Simulation summary

r2SCAN gives LaYMg (Cmcm) an energy of formation of -0.06 eV/atom. r2SCAN predicts that Sr3ZnGe3 (strontium zinc germanide) (C2/m) has a field gradient Vzz (Zn) of -1.98 ×10²¹ V/m², a field gradient's asymmetry (Zn) of 0.51, a quadrupole coupling size (Zn) of 5.83 MHz and a highest NQR line (Zn) of 1.67 MHz. r2SCAN predicts that the Sc-Ir-Ga compound ScIr5Ga4 (P4/mmm) has a mean Bader charge (Sc) of 1.63 e, a mean Bader charge (Ir) of -1.03 e and a mean Bader charge (Ga) of 0.88 e. r2SCAN gives TlAgF2 (Amm2) an energy above hull of 52 meV/atom, a cohesive energy of 3.18 eV/atom, a density of 8.65 g/cm³ and a formation energy with spin-orbit coupling of -1.467 eV/atom. r2SCAN shifted to the HSE06 gap+SOC predicts that CaCl2CsI (P4/mmm) has a refractive index at 589 nm (across c) of 1.74 and a refractive index at 589 nm (along c) of 1.77. r2SCAN gives the Sc-Zr-Ru compound Sc2ZrRu3 (P-3m1) an interband ε2 (3 eV) of 15 and an interband ε2 (5 eV) of 12. r2SCAN predicts that Ca3Hf3WN8 (R-3m) has a bulk modulus of 172 GPa. r2SCAN+rVV10 gives Ag2Cl13 (P-1) a field gradient Vzz (Ag) of -5.51 ×10²¹ V/m² and a field gradient's asymmetry (Ag) of 0.39. r2SCAN+rVV10 gives Cs3Ag3As2 (cesium silver arsenide) (R-3m) a volume of 32.1 Å³/atom. r2SCAN gives the Ti-Cu-Ga compound Ti2CuGa (P4/mmm) a volume of 14.9 Å³/atom. r2SCAN gives B2CRh2Sm (I4/mmm) an electrons per atom (filled shells, Sm 5d) of 1.8, a band centre from the Fermi level (filled shells, Sm 5d) of -3.08 eV, an electrons per atom (filled shells, Rh 4d) of 8.2, a band centre from the Fermi level (filled shells, Rh 4d) of -2.60 eV, an electrons per atom (filled shells, B 2p) of 2.4 and a band centre from the Fermi level (filled shells, B 2p) of -4.44 eV. r2SCAN predicts that CoPd2Pt6 (P-6m2) has a field gradient Vzz (Co) of -2.24 ×10²¹ V/m², a field gradient's asymmetry (Co) of 0.00, a quadrupole coupling size (Co) of 22.7 MHz, a highest NQR line (Co) of 4.87 MHz, a field gradient Vzz (Pd) of -1.87 ×10²¹ V/m² and a field gradient's asymmetry (Pd) of 0.00.